CrTi5ZrN7 (I4mm), +2.4% shear strain between [001] and [100] | r²SCAN | total magnetic moment per atom 0.17 μ_B/atom
Zr3Si3N8 (R3), -1.5% biaxial strain in the (0001) plane | GGA-PBEsol | a 9.048 Å | c lattice constant 6.755 Å | crystal density 4.888 g cm⁻³ | nearest-neighbor distance averaged over all atoms 1.806 Å | shortest Zr nearest-neighbour distance 1.980 Å | longest Zr–X distance (X = first-shell neighbor) 2.238 Å
GaSe, sheet, +3% uniaxial strain in its plane, at right angles to a shortest lattice vector, other dimensions held | GGA-PBE | electron affinity 4.26 eV
tetragonal InGa2P3 (I-4m2, #119) | rev-vdW-DF2 | m_e* 0.07 m₀